First-principles data

[r²SCAN] ZnGaGeN3 (Cm): formation energy per atom = -0.41 eV per atom
[r²SCAN] YCuZnAsP (P3m1): formation energy per atom = -0.84 eV per atom
[r2SCAN+U] MgFeScO4 (R3m): formation energy per atom = -2.85 eV per atom
[r²SCAN] LiYbH3 (Pnma): formation energy per atom = -0.57 eV per atom
[r²SCAN] Sc3Mg7N2 (P-3m1): formation energy per atom = -0.73 eV per atom
[r²SCAN] Se3S (P3_121): formation energy per atom = 0.03 eV per atom
[r2SCAN+rVV10] Cs4CdZnSn2 (P42/m): formation energy per atom = -0.24 eV per atom
[r2SCAN+rVV10] potassium bismuth oxide K11Bi5O12 (Cm): formation energy per atom = -1.47 eV per atom
[r²SCAN] tin sulfide Sn3S4 (Pm-3m): formation energy per atom = -0.26 eV per atom
[r²SCAN] MgAl2SiAs4 (I-4): formation energy per atom = -0.49 eV per atom
[LDA] LaSn3 intermetallic (R-3m): formation energy per atom = -0.60 eV per atom; vs experiment: LaSn3 (AuCu3 type, Pm-3m): formation enthalpy = -253 kJ/mol, or -0.655 eV/atom (298 K, calorimetry)
[r2SCAN+rVV10] Mg3B2O2 (R-3m): formation energy per atom = -1.77 eV per atom
[r²SCAN] KBaInWO6 (F-43m): formation energy per atom = -2.48 eV per atom
[r2SCAN+rVV10] Cs2ScRe(CN)6 (Fm-3m): formation energy per atom = -0.53 eV per atom
[r2SCAN+rVV10] potassium tin oxide K2Sn2O3 (C2/m): formation energy per atom = -1.63 eV per atom
[r2SCAN+rVV10] Si2TeS3 (P21/c): formation energy per atom = -0.54 eV per atom